At the DFT (r2SCAN) level, Ca2Hf3O8(100) (No. 12) shows an ionization energy of 4.48 eV.